With r²SCAN, we obtain for tetragonal thorium arsenide ThAs2 (P4/nmm) an elastic shear modulus of 20 GPa and an elastic modulus of 56 GPa.

Calculations on orthorhombic lutetium palladium silicide LuPd2Si (Pnma) with PBE yield an elastic shear modulus of 53.6 GPa and an elastic modulus of 142 GPa.

With r²SCAN, we obtain for tetragonal radium praseodymium tungsten oxide Ra9Pr4W11O48 (P-4) an elastic shear modulus of 26 GPa and an elastic modulus of 70 GPa.

Calculations on SrLaZnInSe5 (Cmc21) with r²SCAN+rVV10 yield an elastic shear modulus of 27 GPa and an elastic modulus of 71 GPa.

With r²SCAN, we obtain for orthorhombic Re-Ni-Os compound Re2NiOs (Cmcm) an elastic shear modulus of 184 GPa and an elastic modulus of 474 GPa.

Calculations on KTaBr6 (F-43m) with r²SCAN+rVV10 yield an elastic shear modulus of 6 GPa and an elastic modulus of 15 GPa.

With r²SCAN, we obtain for monoclinic Ti2CO (C2/m) an elastic shear modulus of 161.1 GPa and an elastic modulus of 395 GPa.

With r²SCAN, we obtain for monoclinic beryllium gallium oxide BeGa2O4 (Pm) an elastic shear modulus of 51 GPa and an elastic modulus of 137 GPa.